Simulation summary

We ran r²SCAN ΔSCF on an In atom (neighbours O at 2.14, 2.14, 2.22, 2.22 and 2.53 Å; H at 1.91 Å; nearest metal Ga at 3.00 Å; 1.91 Å from the defect) at an O vacancy holding two H (charge 0; as two H on metals; the missing O was bonded to 2 In and 1 Ga; nearest metals Ga at 2.0 Å, In at 2.0 Å, In at 2.2 Å, Ga at 3.2 Å and Ga at 3.4 Å) in amorphous In-Ga-Zn oxide (In:Ga:Zn = 3:2:1) (remark: not checked against measurements; a learned potential made the glass) and found that its In 3d binding energy relative to the average for indium in the defect-free film is 0.16 eV.
When an In atom (bonded to 5 O at 2.17 to 2.27 Å and 1 N at 2.20 Å; bonded to the added N; 2.1 Å into the amorphous In2O3 from the interface) at an O vacancy with added N (charge -1; at the interface) in a stack of a-HfO₂/a-In₂O₃ stack is calculated with HSE06 ΔSCF (remark: atoms' shifts narrowly missed their lab check; one small model of the interface), the In 3d core-level shift relative to the same atom in the defect-free structure is -0.48 eV.
When the metal atom (of those within 4 Å) whose 1s level changes most at interstitial H (charge +1) in InGaZnO₄ (amorphous, low density, 5.24 g/cm³) is calculated with HSE06 ΔSCF on r²SCAN geometries (remark: not checked against measurements; a learned potential made the glass; without the cell's charged background, about 0.2 eV higher per unit of positive charge; most sites include a lasting rearrangement of the glass), the In 3d BE shift vs. the defect-free film's In mean (average of 7 In sites) is 0.27 eV, the ΔEB(In 3d) relative to the In average in the defect-free film (minimum of 7 In sites) is -0.11 eV and the maximum ΔEB(In 3d) over 7 In-occupied sites, referenced to the mean for In in the defect-free film is 0.76 eV.
When an In atom (with a share of the trapped electrons; neighbours O at 2.14, 2.15, 2.17 and 2.30 Å; nearest metal In at 3.00 Å; 1.72 Å from the defect) at an O vacancy (charge 0; the missing O was bonded to 4 In; nearest metals In at 1.7 Å, In at 2.0 Å, In at 2.5 Å, In at 2.9 Å and Zn at 3.7 Å) in In-Ga-Zn oxide (amorphous, 10:1:1 metal atomic ratio) is calculated with r²SCAN ΔSCF (remark: not checked against measurements; a learned potential made the glass), the In 3d binding energy relative to the average for indium in the defect-free film is -0.13 eV.
We ran HSE06 ΔSCF on r²SCAN geometries on an In atom (neighbours O at 2.04, 2.04, 2.05 and 2.12 Å; nearest metal In at 3.21 Å) in amorphous In2O3 (defect-free, quenched sample 7) (remark: not checked against measurements; a learned potential made the glass) and found that its In 3d binding energy relative to the average for indium in the defect-free film is 0.37 eV.
We ran r²SCAN ΔSCF on an In atom (with a share of the trapped electrons; neighbours O at 2.06, 2.18 and 2.20 Å; nearest metal In at 2.79 Å; 2.01 Å from the defect) at an O vacancy (charge 0; the missing O was bonded to 4 In; nearest metals In at 2.0 Å, In at 2.1 Å, In at 2.5 Å, In at 2.7 Å and Ga at 3.4 Å) in In-Ga-Zn oxide (amorphous, 4:1:1 metal atomic ratio) (remark: not checked against measurements; a learned potential made the glass) and found that its In 3d binding energy relative to the average for indium in the defect-free film is -0.17 eV.